Calculated properties

Meep, on r2SCAN predicts that YNi4B (P6/mmm) has a wire-grid polarizer extinction ratio at 193 nm of 15.8 dB and a pass-axis transmittance of the wire grid at 193 nm of 26 %.

Meep, on r2SCAN predicts that BaAu3Cd2 (Pnma) has a wire-grid polarizer extinction ratio at 193 nm of 6.3 dB and a pass-axis transmittance of the wire grid at 193 nm of 19 %.

Meep, on r2SCAN with the gap of HSE06 gives tetragonal CdGaBO4 (No. 82) a wire-grid polarizer extinction ratio at 193 nm of 7.7 dB and a pass-axis transmittance of the wire grid at 193 nm of 61 %.

Meep, on r2SCAN gives orthorhombic Mg2Rh3Al (No. 65) a wire-grid polarizer extinction ratio at 193 nm of 16.1 dB and a pass-axis transmittance of the wire grid at 193 nm of 26 %.

Meep, on r2SCAN predicts that BaMg4Si2 (Cmmm) has a wire-grid polarizer extinction ratio at 193 nm of 3.7 dB and a pass-axis transmittance of the wire grid at 193 nm of 22 %.

Meep, on r2SCAN with the gap of HSE06 predicts that rhombohedral perovskite LaAlO3 has a wire-grid polarizer extinction ratio at 193 nm of 7.1 dB and a pass-axis transmittance of the wire grid at 193 nm of 50 %.

Meep, on PBEsol gives tetragonal Zr4CuP (No. 124) (gap: HSE06, wavelength: 193, period: 100, width: 30, height: 150) a wire-grid polarizer extinction ratio at 193 nm of 20.2 dB and a pass-axis transmittance of the wire grid at 193 nm of 30 %.

Meep, on r2SCAN with the gap of HSE06 gives tetragonal K2AlHF4 (No. 123) a wire-grid polarizer extinction ratio at 193 nm of 0.0 dB and a pass-axis transmittance of the wire grid at 193 nm of 97 %.

Meep, on r2SCAN predicts that FeCo4Ga (C2/m) has a wire-grid polarizer extinction ratio at 193 nm of 24.1 dB and a pass-axis transmittance of the wire grid at 193 nm of 28 %.

Meep, on r2SCAN predicts that tetragonal In14GaSn (No. 123) has a wire-grid polarizer extinction ratio at 193 nm of -0.4 dB and a pass-axis transmittance of the wire grid at 193 nm of 37 %.

Meep, on r2SCAN predicts that ErMg5Rh6 (Cmmm) has a wire-grid polarizer extinction ratio at 193 nm of 13.0 dB and a pass-axis transmittance of the wire grid at 193 nm of 24 %.

Meep, on r2SCAN gives cubic Tb5Mg24 (No. 217) a wire-grid polarizer extinction ratio at 193 nm of -0.1 dB and a pass-axis transmittance of the wire grid at 193 nm of 24 %.

Meep, on r2SCAN with the gap of HSE06 predicts that rhombohedral Bi3InSe6 (No. 160) has a wire-grid polarizer extinction ratio at 193 nm of 9.0 dB and a pass-axis transmittance of the wire grid at 193 nm of 23 %.

Meep, on r2SCAN+U with the gap of HSE06 gives tetragonal TbCrO4 (No. 88) a wire-grid polarizer extinction ratio at 193 nm of 29.2 dB and a pass-axis transmittance of the wire grid at 193 nm of 27 %.

Meep, on r2SCAN with the gap of HSE06 predicts that monoclinic CaSiO3 (No. 14) has a wire-grid polarizer extinction ratio at 193 nm of 0.0 dB and a pass-axis transmittance of the wire grid at 193 nm of 96 %.

Meep, on r2SCAN predicts that hexagonal TbMgIn (No. 189) has a wire-grid polarizer extinction ratio at 193 nm of 9.9 dB and a pass-axis transmittance of the wire grid at 193 nm of 27 %.

Meep, on r2SCAN+rVV10 gives tetragonal Y5InTe4 (No. 87) a wire-grid polarizer extinction ratio at 193 nm of 23.2 dB and a pass-axis transmittance of the wire grid at 193 nm of 29 %.

Meep, on r2SCAN predicts that cubic DyCu6O8Cl (No. 225) has a wire-grid polarizer extinction ratio at 193 nm of 17.7 dB and a pass-axis transmittance of the wire grid at 193 nm of 37 %.

Meep, on r2SCAN+rVV10 gives tetragonal Ba5CdZn2 (No. 140) a wire-grid polarizer extinction ratio at 193 nm of -2.2 dB and a pass-axis transmittance of the wire grid at 193 nm of 10 %.

Meep, on r2SCAN+rVV10 predicts that AcIr2In2 (P4/nmm) has a wire-grid polarizer extinction ratio at 193 nm of 24.8 dB and a pass-axis transmittance of the wire grid at 193 nm of 28 %.

Meep, on r2SCAN+rVV10 gives In2GaSn (P4/mmm) a wire-grid polarizer extinction ratio at 193 nm of 0.8 dB and a pass-axis transmittance of the wire grid at 193 nm of 33 %.

Meep, on r2SCAN+rVV10 gives rhombohedral ZnSnBiAs (No. 160) a wire-grid polarizer extinction ratio at 193 nm of 11.3 dB and a pass-axis transmittance of the wire grid at 193 nm of 28 %.

an index that was given by hand predicts that monoclinic CuMn2O5 (No. 15) (gap: HSE06, wavelength: 193, period: 100, width: 30, height: 150) (remark: with an index that was given by hand) has a wire-grid polarizer extinction ratio at 193 nm of 37.3 dB, a pass-axis transmittance of the wire grid at 193 nm of 27 %, a refractive index n of the film at 193 nm of 2.19 and an extinction coefficient κ of the film at a wavelength of 193 nm of 1.34.

Meep, on r2SCAN predicts that cubic PbMn7O12 (No. 204) has a wire-grid polarizer extinction ratio at 193 nm of 29.8 dB and a pass-axis transmittance of the wire grid at 193 nm of 28 %.